glassy Te0.59S0.23Ga0.12Si0.06; DFT-HSE06 (remark: a learned potential made the glass); calculated band gap excluding tail states: 1.44 eV
glassy Al0.78Mg0.13P0.09Ox; r2SCAN+rVV10 (remark: a learned potential made the glass); density (d): 3.036 g cm⁻³; Young's modulus: 135 GPa; mean cation coordination number: 4.51; mean bond distance: 1.812 Å; energy of formation: -3.11 eV/atom
glassy Ge0.43Te0.39Sn0.13Se0.05; r2SCAN+rVV10 (remark: a learned potential made the glass); density (d): 5.612 g cm⁻³; Young's modulus: 31.5 GPa; mean coordination number: 3.17; mean bond distance: 2.720 Å; energy of formation: 0.0108 eV/atom
glassy Hf0.52Al0.31Si0.17Ox; r2SCAN+rVV10 (remark: a learned potential made the glass); density (d): 6.656 g cm⁻³; Young's modulus: 145 GPa; mean cation coordination number: 5.46; mean bond distance: 1.974 Å; energy of formation: -3.43 eV/atom